| crystal | space group | case | method | result | measured |
|---|---|---|---|---|---|
| LaMn2Si2 | I4/mmm | double counting: fixed, kelvin: 600 | r²SCAN+DMFT at 600 K with a fixed double counting, paramagnetic | paramagnet's gap by DMFT 0.0 eV; paramagnet's largest lasting local moment along one axis by DMFT 2.66 μB; largest instantaneous local moment along one axis by DMFT 3.08 μB | - |
| Fe3Si | Fm-3m | double counting: fixed, kelvin: 600 | r²SCAN+DMFT at 600 K with a fixed double counting, paramagnetic | paramagnet's gap by DMFT 0.0 eV | Fe3Si (Fm-3m): band gap = 0 eV (metallic, no gap) |
| β-MnNi | - | double counting: fixed, kelvin: 600 | r²SCAN+DMFT at 600 K with a fixed double counting, paramagnetic | paramagnet's gap by DMFT 0.0 eV; paramagnet's largest lasting local moment along one axis by DMFT 3.56 μB; largest instantaneous local moment along one axis by DMFT 3.71 μB | MnNi (L1_0, P4/mmm): band gap = 0 eV (a metal, no gap) |